Simulation summary

Q: What does VASP (PBEsol) give for hexagonal 4H-SiC with Al at a doping level of 10^16.5 cm⁻³ (growth conditions: 1200 °C, anion share 0.9)?
A: The log₁₀ of the hole density in cm⁻³ is 16.35, the acceptor ionization energy is 0.160 eV and the supersaturation of the dopant is -1.28 eV.

Task: estimate the VASP (PBEsol) result for WS₂ (dopant: Nb, doping density: 10^20.6/cm³, growth: 1100 °C at anion share 0.85).
Answer: log₁₀ of the hole density in cm⁻³ 20.60, base-10 logarithm of the equilibrium solubility in cm⁻³ 20.95 and supersaturation of the dopant -0.280 eV